Calculated properties

| compound | space group | case | method | remark | result |
|---|---|---|---|---|---|
| Sc7NiI12 | R-3 | - | r2SCAN | - | a 15.05 angstrom; c 10.21 angstrom |
| orthorhombic Ru1 Ti3 | Cmcm | (010) face, 17.7 Å film | HSE12s | doubtful: it includes the strain energy of another functional's geometry | surface energy γ 2.1 J/m^2 |
| orthorhombic Al6 Ir5 Rh1 | Cmmm | (010) face, 19.0 Å film | PBEsol+DMFT | - | largest lasting magnetic moment of any d shell in the paramagnetic regime 0.074 μB; largest instantaneous d-shell moment m_inst 1.120 μB; quasiparticle mass enhancement 1.020 |
| trigonal Hf1 S2 Ta1 Te2 | P3m1 | neutral Ta self-interstitial, 24-atom cell | r2SCAN+rVV10 | - | DOS within ~0.4 eV of EF 0.345 states/eV per atom |
| monoclinic Si5 Sn2 | C2/m | (100) face, 16.4 Å film, hydrogen-capped | PET-MAD-S 1.6 (machine-learned potential) | - | surface energy referenced to the bulk and molecular H2 0.472 J/m^2 |
| monoclinic Ag6 Ba1 In6 | C2/m | neutral In-site vacancy (site 2 of 3), 26-atom cell | SOGGA | - | DOS within ~0.4 eV of EF 0.392 states/eV per atom |
| tetragonal Mn1 Zn1 Zr2 | P4/mmm | neutral Mn-site vacancy, 32-atom cell, from the pure elements | HSE06 | doubtful: it includes the strain energy of another functional's geometry | defect formation energy -0.2 eV |
| orthorhombic Al1 Ni1 Rh1 Y2 | Imm2 | - | PBEsol | - | enthalpy of formation -0.7 eV per atom |
| NpOSe | P4/nmm | neutral Np vacancy, 24-atom cell, from the pure elements | PBEsol | doubtful | defect formation energy 5.1 eV |
| C15 ZrCo2 | Fd-3m | Hf substituting for Zr, 1 in 8 | AM05 | doubtful: it includes the strain energy of another functional's geometry | substitution energy E_sub -0.2 eV |
| MgZrNi2 | - | (010) film, about 10 Å thick (on the ordered crystal's own axes), with In for the outermost Mg | BEEF-vdW | - | DOS within ~0.2 eV of EF 0.796 states/eV per atom |
| cubic Co1 Fe1 Pt6 | Fm-3m | - | HSE06 | - | calculated band gap 0.0 eV |
| orthorhombic Ag1 Au1 K2 O4 | Amm2 | (010) face, 6.4 Å film | r2SCAN | - | surface energy γ 0.3 J/m^2 |
| Zr2TiN | Immm | - | PBEsol | - | DOS within ~0.2 eV of EF 0.763 states/eV per atom; mean carrier speed at the Fermi energy 2.924 10⁵ m/s |
| orthorhombic Ge1 Ni1 Y1 | Pnma | La incorporated on the Y sublattice, 1 in 8 | r2SCAN+rVV10 | - | substitution energy E_sub 0.7 eV |
| monoclinic arsenic(III) selenide (As2Se3) | C2/m | Ru incorporated on the As sublattice (6-fold site), 1 in 12 | rVV10 | - | substitution energy E_sub 0.0 eV |